Computed values

Within r2SCAN+rVV10, the etch step *HfF + HF(g) → *HfF-F + H (on 1 O) (HF splitting its H-F bond; once the site has reacted with 1 HF) on adsorbate-free m-HfO₂(-111) (periodic surface cell, 1.31 nm² in area) is found to have a product-state length of the new Hf-F bond of 2.26 Å.